Calculated properties

r²SCAN+rVV10 gives orthorhombic ZrMnGe in Pnma a largest local moment of 3.42 Bohr magnetons, a net magnetization of 0.00 T, an abs(P(EF)) of 0.00 % and an energetic preference for ferromagnetism over the lowest-lying alternative ordering of -50 meV per magnetic atom. r²SCAN+U predicts that monoclinic Ba2YCoO5 in P21/c has a largest local moment of 2.78 Bohr magnetons, a net magnetization of 0.00 T and an energetic preference for ferromagnetism over the lowest-lying alternative ordering of -4 meV per magnetic atom. DFT (r2SCAN) gives tetragonal Cr2Ga in I4/mmm a largest local moment of 2.63 Bohr magnetons, a net magnetization of 0.00 T, an abs(P(EF)) of 0.00 % and an energetic preference for ferromagnetism over the lowest-lying alternative ordering of -309 meV per magnetic atom. DFT (r2SCAN) predicts that trigonal Al2IrO6 in P321 has a largest local moment of 1.04 Bohr magnetons, a net magnetization of 0.00 T and an energetic preference for ferromagnetism over the lowest-lying alternative ordering of -84 meV per magnetic atom. DFT (r2SCAN) predicts that Ba2Ni2Zn in R-3m (remark: the magnetic order is undecided) has a largest local moment of 0.09 Bohr magnetons, a net magnetization of 0.08 T and an abs(P(EF)) of 6 %. DFT (r2SCAN) predicts that monoclinic Li7W5O16 in Cm (remark: the magnetic order is undecided) has a largest local moment of 0.16 Bohr magnetons, a net magnetization of 0.04 T, an abs(P(EF)) of 13 % and an energetic preference for ferromagnetism over the lowest-lying alternative ordering of -1 meV per magnetic atom. DFT (r2SCAN) predicts that monoclinic Lu7Y8RuO16(O2)8 in Cm (remark: the magnetic order is undecided) has a largest local moment of 3.16 Bohr magnetons, a net magnetization of 0.10 T and an energetic preference for ferromagnetism over the lowest-lying alternative ordering of 0.0 meV per magnetic atom. PBE0 predicts that cubic In7CrSi4F24 in P-43m (remark: the magnetic order is undecided) has a largest local moment of 4.55 Bohr magnetons, a net magnetization of 0.09 T and an energetic preference for ferromagnetism over the lowest-lying alternative ordering of 0.0 meV per magnetic atom. hybrid DFT (HSE06) predicts that orthorhombic MnSn2O6 in Pbcn (remark: the magnetic order is undecided) has a largest local moment of 2.58 Bohr magnetons, a net magnetization of 0.00 T and an energetic preference for ferromagnetism over the lowest-lying alternative ordering of -1 meV per magnetic atom. DFT (r2SCAN) predicts that rhombohedral Mn2Pd4InSb in R-3m has a largest local moment of 4.22 Bohr magnetons, a net magnetization of 0.79 T, an abs(P(EF)) of 18 % and an energetic preference for ferromagnetism over the lowest-lying alternative ordering of 25 meV per magnetic atom. r²SCAN+rVV10 gives MgMnTe2 in P-4m2 a largest local moment of 4.36 Bohr magnetons, a net magnetization of 0.00 T and an energetic preference for ferromagnetism over the lowest-lying alternative ordering of -59 meV per magnetic atom. DFT (r2SCAN) gives Ba2CuZn in Amm2 a largest local moment of 0.03 Bohr magnetons, a net magnetization of 0.02 T and an abs(P(EF)) of 5 %. DFT (r2SCAN) gives Ti6Fe7Al17 in Fm-3m a largest local moment of 2.20 Bohr magnetons, a net magnetization of 0.05 T, an abs(P(EF)) of 24 % and an energetic preference for ferromagnetism over the lowest-lying alternative ordering of -110.1 meV per magnetic atom. r²SCAN+U gives Sr16CuCr7Sb8O48 in I4/m (remark: the magnetic order is undecided) a largest local moment of 2.43 Bohr magnetons, a net magnetization of 0.23 T and an energetic preference for ferromagnetism over the lowest-lying alternative ordering of -15 meV per magnetic atom. DFT (r2SCAN) gives cubic V6CoIr in Pm-3 a largest local moment of 0.78 Bohr magnetons, a net magnetization of 0.00 T, an abs(P(EF)) of 0.00 % and an energetic preference for ferromagnetism over the lowest-lying alternative ordering of -5 meV per magnetic atom. DFT (r2SCAN) gives hexagonal ScCrC2 in P63/mmc a largest local moment of 1.20 Bohr magnetons, a net magnetization of 0.00 T, an abs(P(EF)) of 0.00 % and an energetic preference for ferromagnetism over the lowest-lying alternative ordering of -71 meV per magnetic atom. DFT (r2SCAN) predicts that tetragonal Ti2ZnAl in P4/mmm (remark: the magnetic order is undecided) has a largest local moment of 0.79 Bohr magnetons, a net magnetization of 0.36 T, an abs(P(EF)) of 29 % and an energetic preference for ferromagnetism over the lowest-lying alternative ordering of 1 meV per magnetic atom. r²SCAN+rVV10 predicts that orthorhombic CuMnGaS3 in C2221 has a largest local moment of 4.06 Bohr magnetons, a net magnetization of 0.00 T and an energetic preference for ferromagnetism over the lowest-lying alternative ordering of -130 meV per magnetic atom. DFT (r2SCAN) predicts that orthorhombic Zr4CoCu3 in Pmm2 has a largest local moment of 1.08 Bohr magnetons, a net magnetization of 0.00 T, an abs(P(EF)) of 0.00 % and an energetic preference for ferromagnetism over the lowest-lying alternative ordering of -35 meV per magnetic atom. r²SCAN+rVV10 gives orthorhombic LaVSb3 in Pbcm a largest local moment of 2.05 Bohr magnetons, a net magnetization of 0.00 T, an abs(P(EF)) of 0.00 % and an energetic preference for ferromagnetism over the lowest-lying alternative ordering of -72 meV per magnetic atom. DFT (r2SCAN) gives orthorhombic Li5Ni2CuN3 in Amm2 a largest local moment of 0.45 Bohr magnetons, a net magnetization of 0.02 T, an abs(P(EF)) of 12 % and an energetic preference for ferromagnetism over the lowest-lying alternative ordering of -7 meV per magnetic atom. DFT (r2SCAN) predicts that LaTiGe in P4/nmm has a largest local moment of 0.89 Bohr magnetons, a net magnetization of 0.00 T, an abs(P(EF)) of 0.00 % and an energetic preference for ferromagnetism over the lowest-lying alternative ordering of -30 meV per magnetic atom. DFT (r2SCAN) predicts that Ba3Ru2O7 in I4/mmm (remark: the magnetic order is undecided) has a largest local moment of 1.14 Bohr magnetons, a net magnetization of 0.28 T, an abs(P(EF)) of 77 % and an energetic preference for ferromagnetism over the lowest-lying alternative ordering of 1 meV per magnetic atom. BEEF-vdW gives tetragonal ThFeAsN in P4/nmm a largest local moment of 2.36 Bohr magnetons, a net magnetization of 0.00 T, an abs(P(EF)) of 0.00 % and an energetic preference for ferromagnetism over the lowest-lying alternative ordering of -202 meV per magnetic atom.